Computed values

Within transition-state theory on ωB97M-V//r2SCAN+rVV10, Mo(CO)6 adsorbed on a full inhibitor layer of (dimethylamino)dimethyl(octyl)silane (bound by SiMe2(nOct)(NMe2) + H* → SiC10H23* + C2H7N; 2.8 per nm²), less one molecule per cell, on amorphous SiO₂ film surface with an areal OH density of 4.1/nm² (lateral cell area: 1.45 nm²) (remark: not checked against measurements; a better pose may have been missed; one patch of a glass that a learned potential made; the reference layer relaxed to a lower form; the slab has a lower form; with estimated vibrations) is found to have a Arrhenius activation energy of molecular desorption (250 °C) of 0.46 eV, a log10 of the rate constant of molecular desorption in s⁻¹ (150 °C) of 10.9, a log10 of the rate constant of molecular desorption in s⁻¹ (250 °C) of 12.0 and a log10 of the rate constant of molecular desorption in s⁻¹ (350 °C) of 12.7.
Within transition-state theory on rev-vdW-DF2//r2SCAN+rVV10, bis(cyclopentadienyl)cobalt adsorbed on a full inhibitor layer of bis(dimethylamino)dimethylsilane (bound by SiMe2(NMe2)2 → SiC6H17N2* + ½ H2; 1.9 per nm²) on clean Ru(0001) surface (lateral cell area: 1.57 nm²) (remark: not checked against measurements; with estimated vibrations) is found to have a Arrhenius activation energy of molecular desorption (250 °C) of 0.53 eV, a log10 of the rate constant of molecular desorption in s⁻¹ (150 °C) of 10.2, a log10 of the rate constant of molecular desorption in s⁻¹ (250 °C) of 11.4 and a log10 of the rate constant of molecular desorption in s⁻¹ (350 °C) of 12.2.
Within transition-state theory on optB88-vdW//r2SCAN+rVV10, tetrakis(dimethylamido)hafnium adsorbed on a full inhibitor layer of acetone (bound by acetone → C3H5O* + ½ H2; 4.7 per nm²) on clean W(110) surface (lateral cell area: 1.48 nm²) (remark: not checked against measurements; with estimated vibrations) is found to have a Arrhenius activation energy of molecular desorption (250 °C) of 0.84 eV, a log10 of the rate constant of molecular desorption in s⁻¹ (150 °C) of 9.0, a log10 of the rate constant of molecular desorption in s⁻¹ (250 °C) of 11.0 and a log10 of the rate constant of molecular desorption in s⁻¹ (350 °C) of 12.3.
Tris(cyclopentadienyl)lanthanum adsorbed on a full inhibitor layer of aniline (bound by aniline + OH* → C6H6N* + H2O; 4.2 per nm²), less one molecule per cell, on amorphous HfO2 with 6.7 OH per nm² (1.19 nm² cell) was studied in transition-state theory on HSE06-D3(BJ)//r2SCAN+rVV10 (remark: not checked against measurements; one patch of a glass that a learned potential made; with estimated vibrations), where its Arrhenius activation energy of molecular desorption (250 °C) equals 1.10 eV, its log10 of the rate constant of molecular desorption in s⁻¹ (150 °C) equals 6.6, its log10 of the rate constant of molecular desorption in s⁻¹ (250 °C) equals 9.2 and its log10 of the rate constant of molecular desorption in s⁻¹ (350 °C) equals 10.8.
Trimethylindium adsorbed on a full inhibitor layer of aniline (bound by aniline → C6H6N* + ½ H2; 4.5 per nm²) on clean TiN(100) (lateral cell area: 1.78 nm²) was studied in transition-state theory on r2SCAN+rVV10 (remark: not checked against measurements; with estimated vibrations), where its Arrhenius activation energy of molecular desorption (250 °C) equals 0.47 eV, its log10 of the prefactor of molecular desorption in s⁻¹ (250 °C) equals 16.3, its log10 of the rate constant of molecular desorption in s⁻¹ (150 °C) equals 10.7, its log10 of the rate constant of molecular desorption in s⁻¹ (250 °C) equals 11.8 and its log10 of the rate constant of molecular desorption in s⁻¹ (350 °C) equals 12.5.
HfCl4 adsorbed on a full inhibitor layer of thiophene (bound by thiophene → C4H3S* + ½ H2; 4.7 per nm²) on clean Cu(111) surface (lateral cell area: 1.48 nm²) was studied in transition-state theory on r2SCAN+rVV10 (remark: not checked against measurements; with estimated vibrations), where its Arrhenius activation energy of molecular desorption (250 °C) equals 0.48 eV, its log10 of the prefactor of molecular desorption in s⁻¹ (250 °C) equals 16.8, its log10 of the rate constant of molecular desorption in s⁻¹ (150 °C) equals 11.1, its log10 of the rate constant of molecular desorption in s⁻¹ (250 °C) equals 12.2 and its log10 of the rate constant of molecular desorption in s⁻¹ (350 °C) equals 12.9.
Within transition-state theory on r2SCAN+rVV10, MoCl5 adsorbed on a full inhibitor layer of phenol (bound by phenol → C6H5O* + H*; 1.7 per nm²), less one molecule per cell, on a-Si₃N₄ surface bearing 4.3 NH₂ groups and 4.3 NH groups per nm² (lateral cell area: 1.16 nm²) (remark: not checked against measurements; its electronic state is in doubt; one patch of a glass that a learned potential made; the slab has a lower form; with estimated vibrations) is found to have a Arrhenius activation energy of molecular desorption (400 °C) of 1.49 eV, a log10 of the prefactor of molecular desorption in s⁻¹ (400 °C) of 19.2, a log10 of the rate constant of molecular desorption in s⁻¹ (250 °C) of 4.8, a log10 of the rate constant of molecular desorption in s⁻¹ (400 °C) of 8.0 and a log10 of the rate constant of molecular desorption in s⁻¹ (550 °C) of 10.1.
Within transition-state theory on optB88-vdW//r2SCAN+rVV10, MoF6 adsorbed on a full inhibitor layer of pyridine (bound by pyridine → C5H4N* + ½ H2; 4.6 per nm²), less one molecule per cell, on bare Mo(110) (1.54 nm² cell) (remark: not checked against measurements; the inhibitors move aside, over an unknown barrier; with estimated vibrations) is found to have a Arrhenius activation energy of molecular desorption (400 °C) of 2.42 eV, a log10 of the rate constant of molecular desorption in s⁻¹ (250 °C) of -7.1, a log10 of the rate constant of molecular desorption in s⁻¹ (400 °C) of -1.9 and a log10 of the rate constant of molecular desorption in s⁻¹ (550 °C) of 1.4.